At the r2SCAN level, the (001) facet of tetragonal BaRu$_{2}$B$_{2}$ (I4/mmm) (different surface termination) shows a surface energy of 1.2 J/m².
At the PBEsol level, InNdNi4 (F-43m, no. 216) (compare: mixture) (remark: 4f levels left out) shows a volume in PBEsol of 14.53 Å³ per atom and a formation energy in PBEsol of -0.328 eV per atom.
According to r2SCAN, Hg2Mo2O7 (P2/c) has a formation energy of -1.6 eV per atom.
According to r2SCAN+rVV10, rhombohedral Y$_{3}$PtTeI$_{2}$ (R3m) has a calculated band gap of 0.0 eV.
At the HSE06 level, fourfold vacancy beside Sn in polar HfO2 at Δμ(O) = −3 eV shows a depth of the first electron of 2.87 eV, an optical depth of the first electron of 4.48 eV and a correlation energy U of -0.510 eV.
According to r2SCAN, TbNi2B6 (Cmmm) (remark: 4f moments left out) has a magnetic moment of 0.0 μB per atom.
At the r2SCAN level, tetragonal Ca$_{3}$Y$_{2}$Pd$_{5}$ (P4/mmm) shows a formation energy of -0.8 eV per atom.
At the r2SCAN+rVV10 level, orthorhombic Ce$_{2}$BCN (Cmcm) shows a calculated band gap of 0.0 eV.
According to r2SCAN, the (11-22) facet of hexagonal CaAuSi (P-6m2) has a work function of 3.1 eV.
At the r2SCAN level, rhombohedral KAgSc$_{2}$S$_{4}$ (R3m) shows a calculated band gap of 1.4 eV.
According to r2SCAN, BaTh2As3 (P-3m1) has a volume of 30 Å³ per atom.
According to r2SCAN, orthorhombic SrNiC$_{2}$ (Amm2) has a formation energy of -0.2 eV per atom.
At the PBE level, the (211) facet of cubic LaPd (Pm-3m) shows a work function of 2.8 eV.
According to r2SCAN, pekovite (SrSi$_{2}$B$_{2}$O$_{8}$) has a magnetic moment of 0.0 μB per atom.
At the r2SCAN level, cubic Mg$_{2}$PtCd (Fm-3m) shows a density of 8.46 g/cm³, a cohesive energy of 3.07 eV/atom and a states at Fermi level of 0.279 per eV per atom.
According to HSE06, LiMgCl3 (C2/m) has a calculated least direct gap of 6.81 eV.
At the r2SCAN level, Zn3Sb4O6F6 (I-43m) shows a density of 5.45 g/cm³, an energy above competing phases of -12 meV/atom and a cohesive energy of 3.92 eV/atom.
According to r2SCAN, hexagonal HoPtIn (P-62m) has a volume of 21 Å³ per atom.
According to HSE06, rhombohedral Nd$_{4}$Ti$_{3}$O$_{12}$ (R-3) (remark: 4f levels left out) has a calculated band gap of 4.6 eV.
According to r2SCAN+rVV10, monoclinic Li$_{3}$TcO$_{5}$ (P2$_{1}$/m) has a calculated band gap of 1.9 eV.
At the PBEsol level, tetragonal TiP$_{2}$ (I4/mcm) shows a formation energy of -0.9 eV per atom.
According to Quantum ESPRESSO (PBE, equivalent core), the H$_{3}$CO-Si(NH)(O)-S-Si-H dimer configuration at ε = +1.1% has a O 1s shift of 0.75 eV and a Si 2p shift of the left atom of 2.98 eV.
At the HSE (33% exact exchange) defect energies in mass action level, SnS:Na (N_Na = 10^18.25 cm⁻³, T$_{growth}$ = 300 °C, anion share = 1) (remark: in holes, at the solubility limit) shows a log10 of the doping limit per cm³ of 19.01.
According to PBE, K3Ba5Au10Sn2 (R-3m) (no spin) has a volume of 35 Å³ per atom.